Formula  Symmetry  System  Theory  Remark  ⁷³Ge Fermi contact hyperfine interaction [MHz]  ⁷³Ge dipolar hyperfine constant T (A∥ = a_iso + 2T) [MHz]
diamond-cubic germanium  Fd-3m, no. 227  Ru(Ge), at the measured lattice, charge -1, spin 1/2, about C3v symmetry, nucleus: Ge with 4 Ge at 2.44 to 2.45 Å, 6.1 Å from the atom with the most spin, mean of 3 alike  DD-PBE0 on HSE06 geometries  sensitive to the k-mesh; rough, as it's sensitive to the k-mesh; the isotropic part lacks core polarization  -24.8  -0.44